Calculated properties

Ca3NAs in No. 194 by r2SCAN50 => theoretical band gap 3.3 eV
Ag2Mg2Ba in No. 139 by DFT-PBEsol => elastic constant C33 60.65 GPa, elastic constant C44 18.63 GPa, Poisson's ratio (Hill average) 0.336, longitudinal speed of sound in a polycrystal 3.411 km/s, transverse speed of sound in a polycrystal 1.696 km/s, elastic Debye temperature 192.3 K